DFT results

compound	case	functional	remark	transition level above valence band of amorphous InGa3Zn2O8 (+6/+5) [eV]
defect complex of N_O and H near the interface of amorphous Al2O3 on amorphous InGa3Zn2O8	6.3 Å into the amorphous InGa3Zn2O8 from interface 1	HISS	one site in one model; the passivant doesn't stay bonded at the defect; includes a wider rearrangement of the stack; an unsure charge correction; the same calculation in HSE06 missed its lab check	2.09